{"compound": "Ti substituting for W at the coincidence interface of tetragonal WSi2(110) with Ti-terminated TiN(111)", "system": "one solute atom per 0.71 nm², with TiN strained 1.2% and 0.4% to fit a 4:9 surface-cell match at 0.2° rotation", "method": "GGA-PBEsol", "remark": "the same calculation in r2SCAN missed its lab check; an idealized interface, with no sites tried inside the TiN; the conductor would break within itself first", "Δ(2γ_int) per solute atom in the Rice-Wang model, solute on the TiN fracture surface (negative = embrittling) [eV]": 2.49}
{"compound": "isolated HfO₂(011) slab of 5 cation layers cleaved from the bulk polar orthorhombic Pmn21 phase", "system": "indexed on a 3.4 × 5.1 × 3.8 Å cell, at -1.5% biaxial strain, bare, faces named by its polarization as cut", "method": "r2SCAN+rVV10", "remark": "not checked against measurements", "bulk energy difference ΔE (equally strained parent crystal minus unstrained monoclinic P21/c) [meV per cation]": 128.8}
{"compound": "amorphous InGaZnO_x (In/Ga/Zn molar ratio 3/2/1)", "system": "In atom (bonded to 5 O; to 6 O without the defect; 2.39 Å from the defect) at an O vacancy with one H 2.3 Å away (charge -1; as H on metal; the missing O was bonded to 2 In and 2 Ga; the metals nearest to the vacant site are In at 1.8 Å, Ga at 2.2 Å, In at 2.4 Å, Ga at 2.4 Å and In at 2.8 Å)", "method": "HSE06 on r2SCAN geometries", "remark": "such values missed their lab check, which had only other elements; a learned potential made the glass; metals trap two of the electrons, and in HSE06 such forms are almost never as stable as charge +1", "¹¹⁵In nuclear quadrupole coupling constant (C_Q) [MHz]": 167}
{"compound": "complex between the products GaH₂F and HF of the gas-phase GaHF₂ + H₂ protolysis", "system": "total electron spin 0", "method": "PBE0-D3(BJ)//ωB97X-D3(BJ)", "remark": "not checked against measurements", "relative enthalpy at 298 K (vs. separated reactants) [kJ/mol]": 24.6}
{"compound": "GaP", "system": "carbon in an interstitial position (Cᵢ), q = +1, 1 unpaired spin, defect density 1e20 cm⁻³, without phonon-carrier scattering", "method": "HSE06 (partly with r2SCAN force constants) + T-matrix and Boltzmann transport", "remark": "the same calculation in r2SCAN missed its lab check on dopants that give free carriers; the defect's scattering is probably a little low; leaves out scattering by the defect's spin or reorientation; from a small supercell, whose images affect the defect strongly", "phonon thermal conductivity at 300 K with mean free paths limited to 20 nm by boundary scattering [W m⁻¹ K⁻¹]": 6.27, "phonon thermal conductivity at 300 K with mean free paths limited to 100 nm by boundary scattering [W m⁻¹ K⁻¹]": 12.5, "phonon thermal conductivity at 300 K with mean free paths limited to 1000 nm by boundary scattering [W m⁻¹ K⁻¹]": 21.8}
{"compound": "(001)-oriented anatase TiO₂ after surface hydroxylation (4.7 × 10¹⁴ terminal OH groups/cm²)", "system": "C atom (bonded to 2 H, N and C; one of 2 alike) of intact adsorbed trimethyl(pyrrolidino)silane, surface coverage 0.78 nm⁻²", "method": "r2SCAN ΔSCF on r2SCAN+rVV10 geometries", "remark": "its lab check passed, but had no case like this; the real surface's full reconstruction is left out; at best metastable, as a reacted form is lower", "EB(C 1s) (adsorbate-free surface E_vac = 0, calibrated to one experimental line) [eV]": 290.48}
{"compound": "InF₃(011̄2)", "system": "ligand transfer F* + GaCl3 → Cl* + GaFCl2, which hands Cl to a top In atom (originally bonded to 6 F), 1.17 nm² surface cell", "method": "rev-vdW-DF2//r2SCAN+rVV10", "remark": "r2SCAN+rVV10 missed its lab check on barriers; a higher saddle may lie on the way; a more strongly bound state lies off this path", "highest overall barrier between any state and a later state, with the desorption step counted [eV]": 1.47}
{"compound": "clean Cu(111) surface", "system": "C atom (bonded to 3 H and Si; one of 2 alike) of intact adsorbed SiMe2(OMe)2, surface coverage 1.14 nm⁻²", "method": "r2SCAN ΔSCF on r2SCAN+rVV10 geometries", "remark": "its lab check passed, but had no case like this; the hole is probably overscreened in this small cell", "binding energy of the C 1s photoemission line (zero at the Fermi level, calibrated using one measured line) [eV]": 284.86}
{"compound": "a Ge vacancy near the interface of SiO2 on Si0.75Ge0.25(001) strained to Si", "system": "4.7 Å into the Si0.75Ge0.25 from interface 2, at a site bonded to 1 Ge + 3 Si, Fermi level at the VBM of Si0.75Ge0.25, against Ge", "method": "r²SCAN", "remark": "one site in one model; the defect moves or rebonds away from this site; not converged with the cell's size; not checked against measurements", "formation energy of the defect with charge q = -1 [eV]": 3.56}
{"compound": "Ru", "space_group": "P63/mmc", "system": "free-standing 1.17 nm thick (10-10) film, 10 atomic layers, both faces Ru-terminated and cut 0.78 Å above the next layer, with 8.7 F atoms/nm² adsorbed in an ordered layer on the top face", "method": "RPBE on rescaled r2SCAN geometries", "remark": "functionals differ widely on its moments", "max. site magnetic moment [Bohr magnetons]": 0.26, "minimum local magnetic moment (negative if antiparallel to the largest) [Bohr magnetons]": -0.02, "Σμ_i over all atoms in the 11-atom cell [Bohr magnetons]": 0.25}
{"compound": "cubic Sc2O3", "space_group": "Ia-3", "system": "F on O's site next to a vacancy of O, charge +1", "method": "r²SCAN", "remark": "such values missed their lab check", "initial-state shift in O 1s core-electron binding energy (ΔCEBE) from its perfect-crystal value, for a single atom 4.1 Å from the defect center [eV]": 0.24, "initial-state shift in O 1s core-electron binding energy (ΔCEBE) from its perfect-crystal value, for a single atom 4.2 Å from the defect center [eV]": 0.22, "initial-state shift in O 1s core-electron binding energy (ΔCEBE) from its perfect-crystal value, for a single atom 4.5 Å from the defect center [eV]": 0.37, "initial-state shift in O 1s core-electron binding energy (ΔCEBE) from its perfect-crystal value, for a single atom 5.6 Å from the defect center [eV]": 0.37}
{"compound": "loss of CH₃CH(CH₂)CH₃ from Al(CH₃CH(CH₂)CH₃)2(EtCp)* to give Al(CH₃CH(CH₂)CH₃)(EtCp)* and CH₃CH(CH₂)CH₃* on the Al termination of Ni₂Al₃(101̄1)", "method": "harmonic transition-state theory on optB88-vdW//rev-vdW-DF2", "remark": "the same calculation in rev-vdW-DF2 missed its lab check on barriers; an adsorbate's ring lies on the surface, and has nearly left its metal; the barrier may be too low, as DFT didn't follow the whole path", "log10 k_fwd (s⁻¹) at 200 °C": 5.0, "log10 k_fwd (s⁻¹) at 300 °C": 6.3, "log10 k_fwd (s⁻¹) at 400 °C": 7.2, "log10 kb (s⁻¹ per site, unit coverages) at 300 °C": 1.3}
{"compound": "amorphous In-Ga-Zn oxide (In:Ga:Zn = 1:4:1)", "system": "Zn atom (bonded to 3 O and 1 H; to 4 O without the defect; 1.73 Å from the defect) at an O vacancy holding two H (charge 0; as two H on metals; the missing O was bonded to 1 In, 1 Ga and 2 Zn; nearest metals Zn at 1.9 Å, Zn at 2.0 Å, In at 2.2 Å, Ga at 2.3 Å and Ga at 3.6 Å)", "method": "LAK on r2SCAN geometries", "remark": "such values missed their lab check; a learned potential made the glass; includes a lasting rearrangement of the glass", "zinc-67 quadrupolar coupling C_Q [MHz]": -19.0}
{"compound": "amorphous gallium-zinc oxide (1:2 Ga:Zn)", "system": "O atom (bonded to 3 Ga and 1 Zn; to 3 Ga without the defect; 3.60 Å from the defect) at interstitial H (charge -1; as a hydroxyl; nearest metals Ga at 2.3 Å, Zn at 2.4 Å, Zn at 2.6 Å, Zn at 2.7 Å and Zn at 3.0 Å)", "method": "LAK on r2SCAN geometries", "remark": "such values missed their lab check; a learned potential made the glass; metals trap two of the electrons, and in HSE06 such forms are almost never as stable as charge +1; includes a lasting rearrangement of the glass", "NQCC C_Q for ¹⁷O [MHz]": 3.63}
{"compound": "reaction AlH3(N(CH3)3)* → AlH3* + N(CH3)3* on Ir(111) precovered with 1.9 hfac per nm²", "system": "1.61 nm² cell, hfac: hexafluoroacetylacetonate", "method": "r2SCAN+rVV10//rev-vdW-DF2", "remark": "the same calculation in rev-vdW-DF2 missed its lab check on clean surfaces' barriers; it may split as it lands; the barrier may be too high, as the path starts above the reactants' lowest state; only an estimate, as no saddle converged; further bonds break past the saddle", "activation energy (Ea) relative to the adsorbed reactant state [eV]": 2.53}
{"compound": "In at the Mo(110)/α-quartz SiO₂(0001) coincidence interface with O-terminated SiO₂", "system": "minimum-energy interstitial site, 1 solute atom/1.19 nm², supercell matching 17:6 surface cells, rotation θ = 4.7°, ε(SiO₂) = -0.9%, -4.3%", "method": "r²SCAN", "remark": "not checked against measurements; an idealized interface, with no sites tried inside the SiO2; the partner has distorted", "ΔE_seg (bulk Mo substitutional reference, negative = exothermic segregation) [eV]": -0.88}